First-principles data

According to r2SCAN+rVV10, CuCo2W [I4/mmm, tetragonal] (using the WRh2Cu cell parameters) has an electronic density of states near the Fermi level (within about 0.2 eV) of 0.858 states/eV per atom, an average band velocity magnitude at E_F of 2.452 10⁵ m/s, a degree of spin polarisation around E_F of -26.49 % and a largest single-site spin moment (m_max) of 1.564 μB.